low-density amorphous InGaZnO₄ (5.24 g/cm³), In atom (with a share of the trapped electrons; neighbours O at 2.05, 2.16 and 2.30 Å; nearest metal In at 2.76 Å; 2.13 Å from the defect) at an O vacancy (charge 0; the missing O was bonded to 2 In and 2 Zn; nearest metals In at 2.1 Å, In at 2.1 Å, Zn at 2.5 Å, Zn at 2.6 Å and Ga at 3.7 Å) | DFT-r2SCAN (remark: a learned potential made the glass; includes a lasting rearrangement of the glass) | increase in s-electron count within the atomic sphere relative to the same atom without the defect: 0.15